Simulation summary

Task: estimate the DFT-PBE result for the (11-20) surface plane of CoAl (cobalt monoaluminide) (R-3m, No. 166) (thickness t = 5.4 Å).
Answer: DOS within ~0.2 eV of E_F 0.993 states/eV per atom, spin polarization near the Fermi level -47.36 % and maximum atom-resolved spin moment 1.104 μ_B

Task: estimate the DFT-PBEsol result for the (1 0 0) surface plane of RuB2 (ruthenium diboride) (Pmmn, No. 59) (thickness t = 10.0 Å).
Answer: DOS within ~0.2 eV of E_F 0.281 states/eV per atom

Q: What does DFT (r2SCAN) give for the FeB-type titanium monosilicide(0 0 1) surface (Pnma, No. 62) (thickness t = 10.0 Å)?
A: The DOS within ~0.2 eV of E_F is 0.770 states/eV per atom.

Task: estimate the DFT (LDA) result for a 2D slab of ordered Zr0.5Ti0.5Se2 (P2/m, No. 10) (4-layer) (remark: doubtful).
Answer: DOS within ~0.2 eV of E_F 0.210 states/eV per atom

Task: estimate the DFT-PBEsol result for a (110) surface slab of AlSb (aluminium antimonide) (thickness ≈ 8 Å).
Answer: DOS within ~0.2 eV of E_F 0.404 states/eV per atom

Task: estimate the DFT-PBE result for tetragonal rutile vanadium(IV) oxide.
Answer: DOS within ~0.2 eV of E_F 0.514 states/eV per atom, spin polarization near the Fermi level 96.53 % and maximum atom-resolved spin moment 1.051 μ_B

Q: What does DFT (LDA) give for Ge3C (P3m1, No. 156)?
A: The DOS within ~0.2 eV of E_F is 0.195 states/eV per atom and the mean Fermi velocity ⟨v_F⟩ is 4.534 10⁵ m/s.

Q: What does RPBE give for the (110) surface of MnSb4 (C2/m) (11.8 Å film)?
A: The DOS within ~0.2 eV of E_F is 0.506 states/eV per atom, the spin polarization near the Fermi level is 3.61 % and the maximum atom-resolved spin moment is 3.450 μ_B.

Q: What does DFT-PBE give for the (11-20) surface of TaWMo (P3m1) (9.1 Å film)?
A: The DOS within ~0.2 eV of E_F is 0.736 states/eV per atom.

Q: What does vdW-DF-cx give for the (001) surface of rock-salt ScP (Fm-3m) (15.8 Å film)?
A: The DOS within ~0.2 eV of E_F is 0.131 states/eV per atom.

Q: What does DFT-PBE give for the IrRu2(0 0 1) surface (C2/m, No. 12) (thickness t = 12.5 Å)?
A: The DOS within ~0.2 eV of E_F is 1.071 states/eV per atom.

Q: What does vdW-DF-cx give for a (110) surface slab of Al2RhRu (approximately 10 Å thick, with Ge on the outermost Al sites)?
A: The DOS within ~0.2 eV of E_F is 0.458 states/eV per atom.

Q: What does DFT (r2SCAN) give for the (100) surface of GaSb (I-4m2) (8.3 Å film)?
A: The DOS within ~0.2 eV of E_F is 0.356 states/eV per atom.

Q: What does DFT-PBEsol give for the (0001) surface of Mg3Au (P63/mmc) (17.0 Å film)?
A: The DOS within ~0.2 eV of E_F is 0.337 states/eV per atom.

Q: What does DFT-PBE give for a (111) surface slab of Cu (copper) (approximately 8 Å thick, with Co on the outermost Cu sites)?
A: The DOS within ~0.2 eV of E_F is 1.051 states/eV per atom, the spin polarization near the Fermi level is -67.76 % and the maximum atom-resolved spin moment is 1.683 μ_B.

Q: What does PBE+D3(BJ) give for Si3C2Ge (I-4m2)?
A: The DOS within ~0.2 eV of E_F is 0.196 states/eV per atom.

Task: estimate the DFT-PBE result for W3SiGe5 (Fmm2).
Answer: DOS within ~0.2 eV of E_F 0.251 states/eV per atom

Task: estimate the DFT-PBEsol result for Mo2WNb2 (R-3m, No. 166).
Answer: DOS within ~0.2 eV of E_F 0.527 states/eV per atom

Q: What does DFT-PBEsol give for CuAuSb2 (P-3m1, No. 164)?
A: The DOS within ~0.2 eV of E_F is 0.426 states/eV per atom and the mean Fermi velocity ⟨v_F⟩ is 8.144 10⁵ m/s.

Task: estimate the DFT-PBE result for the NiPtCo(11-20) surface (P3m1, No. 156) (thickness t = 5.3 Å).
Answer: DOS within ~0.2 eV of E_F 1.271 states/eV per atom, spin polarization near the Fermi level -69.53 % and maximum atom-resolved spin moment 2.040 μ_B

Q: What does WC give for Si3C (R3m, No. 160)?
A: The DOS within ~0.2 eV of E_F is 0.222 states/eV per atom and the mean Fermi velocity ⟨v_F⟩ is 8.084 10⁵ m/s.

Task: estimate the DFT (LDA) result for SnCuO2 (P4mm) (remark: doubtful: it relaxed to a cell whose proportions differ from the given one's by over 8%).
Answer: DOS within ~0.2 eV of E_F 0.470 states/eV per atom and mean Fermi velocity ⟨v_F⟩ 3.307 10⁵ m/s

Q: What does rVV10 give for the (110) surface of L10 CoPt (P4/mmm) (5.7 Å film)?
A: The DOS within ~0.2 eV of E_F is 1.500 states/eV per atom, the spin polarization near the Fermi level is -67.25 % and the maximum atom-resolved spin moment is 2.053 μ_B.

Task: estimate the DFT-PBEsol result for AlCo2Si2 (P-3m1, No. 164).
Answer: DOS within ~0.2 eV of E_F 0.305 states/eV per atom

Task: estimate the WC result for a (110) surface slab of AlGaAu (thickness ≈ 11 Å).
Answer: DOS within ~0.2 eV of E_F 0.310 states/eV per atom

Q: What does DFT-PBE give for the (001) surface of GdN (Fm-3m) (19.9 Å film) (remark: doubtful)?
A: The DOS within ~0.2 eV of E_F is 0.023 states/eV per atom and the spin polarization near the Fermi level is 91.27 %.

Q: What does DFT-PBEsol give for the CoMnP(0 1 0) surface (Pnma, No. 62) (thickness t = 5.1 Å) (remark: doubtful)?
A: The DOS within ~0.2 eV of E_F is 0.614 states/eV per atom and the spin polarization near the Fermi level is -9.72 %.

Task: estimate the DFT-PBEsol result for a (001) surface slab of TaB (tantalum monoboride) (approximately 8 Å thick, with Mo on the outermost Ta sites).
Answer: DOS within ~0.2 eV of E_F 0.540 states/eV per atom

Q: What does rev-vdW-DF2 give for a sheet of PtTe (R-3m) (2 layers)?
A: The DOS within ~0.2 eV of E_F is 0.470 states/eV per atom.

Q: What does DFT (r2SCAN) give for the C14 Laves phase Co2Ta(10-10) surface (thickness t = 12.2 Å)?
A: The DOS within ~0.2 eV of E_F is 1.250 states/eV per atom.

Task: estimate the DFT-PBEsol result for MnP-type PdSi (Pnma).
Answer: DOS within ~0.2 eV of E_F 0.238 states/eV per atom

Task: estimate the MS2 result for the AlRu2Nb(1 1 0) surface (P4/mmm, No. 123) (thickness t = 6.5 Å).
Answer: DOS within ~0.2 eV of E_F 0.684 states/eV per atom